First-principles data

Task: estimate the r²SCAN on r²SCAN+rVV10 geometries result for a surface O atom (bonded to Si, and to Si of the adsorbate; 0.4 Å below the adsorbate-free surface's top heavy atom) beside the adsorbed product of the step O-SiCl3* + H2O → O-SiCl2(OH)* + HCl (earlier: SiCl4 binds at O-H and loses Cl as HCl) on low-cristobalite SiO<sub>2</sub> (101) facet terminated by single silanols at 4.9/nm² (at a coverage of 0.61/nm²) (remark: the product may have lower forms).
Answer: net Bader charge of the oxygen atom in the ground state -1.63 e and final-state Bader charge of O, including the core-hole charge -0.92 e

Q: What does DFT-r2SCAN give for N on O's site next to Si on Al's site in alpha-Al2O3 (R-3c) (charge 0)?
A: The QTAIM charge of a single O atom 2.1 Å away from the defect centre is -1.67 e, the mean Bader charge per atom for 3 O atoms lying 2.2 Å from the defect center is -1.67 e, the QTAIM charge of a single Al atom 2.2 Å away from the defect centre is 2.50 e, the QTAIM charge of a single Al atom 2.4 Å away from the defect centre is 2.49 e, the QTAIM charge of a single Al atom 2.6 Å away from the defect centre is 2.50 e and the mean Bader charge per atom for 2 O atoms lying 2.8 Å from the defect center is -1.67 e.

Task: estimate the r²SCAN on r²SCAN+rVV10 geometries result for an O atom (in C4H10O3P; bonded to P; accepting an H bond from O) of reacted BuPO3H2 (split into C4H10O3P (on Zr) and H (on O)) on hydroxylated (-111) surface of monoclinic ZrO<sub>2</sub> with 4.5 bridging OH groups per nm² (at a coverage of 0.75/nm²) (remark: other products may be lower).
Answer: net Bader charge of the oxygen atom in the ground state -1.49 e, final-state Bader charge of O, including the core-hole charge -0.83 e and Bader electrons gained by the adsorbate upon core-hole creation (overestimates the charge transfer) 0.17

Task: estimate the DFT-r2SCAN result for a complex of a nitrogen interstitial defect and a tin-for-hafnium substitution in m-HfO<sub>2</sub> (charge -1, on the O site with 3 Hf at 2.04 to 2.14 Å, atom: O with 2 Hf at 2.01 to 2.06 Å and 1 Sn at 2.19 Å, 2.2 Å from the defect).
Answer: net Bader charge on O in the ground state -1.30 e and defect-induced change in the Bader charge on oxygen -0.01 e

Task: estimate the DFT-r2SCAN result for a complex of a vacancy on the indium sublattice and a tin-for-indium substitution in InGaZnO<sub>4</sub> (P2/m) (-2 charge state, on one indium site having 6 bonds to oxygen of 2.15–2.21 Å and another having 6 such bonds of 2.17–2.23 Å, gallium and zinc arranged in rows).
Answer: QTAIM charge of a single O atom 1.5 Å away from the defect centre -1.26 e, QTAIM charge of a single O atom 1.6 Å away from the defect centre -1.29 e, mean Bader charge per atom for 2 O atoms lying 2.7 Å from the defect center -1.30 e, mean Bader charge per atom for 2 In atoms lying 2.8 Å from the defect center 1.94 e, QTAIM charge of a single O atom 2.9 Å away from the defect centre -1.28 e and QTAIM charge of a single O atom 3.0 Å away from the defect centre -1.28 e